MoSi₂ [I4/mmm], free-standing wire, 1.28 nm across and running along [001],, 75 atoms per repeat, as Mo25Si50 / RPBE on rescaled r²SCAN geometries (remark: not checked against measurements) / excess energy over the bulk crystal (0 K) 0.556 eV/atom / excess energy per nominal surface area (0 K) 2.09 J/m²
low-density amorphous InGaZnO₄ (4.75 g/cm³), Ga atom (bonded to 4 O; 3.57 Å from the defect) at an O vacancy holding one H (charge +1; as H on metal; the missing O was bonded to 2 Ga and 1 Zn; nearest metals Ga at 1.7 Å, Ga at 1.9 Å, Zn at 2.3 Å, Ga at 3.6 Å and In at 3.8 Å) / r²SCAN (remark: not checked against measurements; a learned potential made the glass; without the cell's charged background, about 0.2 eV higher per unit of positive charge; with the core hole its sign may differ) / initial-state Ga 1s binding-energy shift (relative to its element's mean in the defect-free film) 0.01 eV / initial-state Ga 1s binding-energy shift (relative to the same atom without the defect) 0.01 eV
amorphous Al₂O₃ with 7.2×10¹⁴ OH/cm², reaction O-H* + HfCl4 → O-HfCl3* + HCl, 1.11 nm² cell, gas at 10 Pa / transition-state theory on ωB97M-V//r²SCAN+rVV10 (remark: r2SCAN+rVV10 missed its lab check on sticking probabilities; one patch of a glass that a learned potential made; other bonds change too; the saddle may be that of another motion; the slab has a lower form) / log10 of the reverse rate constant in s⁻¹ (250 °C) 12.7 / log10 of the reaction probability per collision (250 °C) 0.0
SrHfO₃ perovskite with 2 N on O sites and 1 oxygen vacancy per 8 f.u., lowest arrangement found, stress-free, space group P1, pseudocubic axes a ≤ b ≤ c, single domain at 0 K and fixed strain / r²SCAN+rVV10 with PBEsol's Born charges and ε∞ (remark: not checked against measurements) / permittivity between fields of ±1 MV/cm (along b) 27.7 / polarization induced by 1 MV/cm (along b) 2.36 μC/cm² / energy density stored at 1 MV/cm (along b) 1.18 J/cm³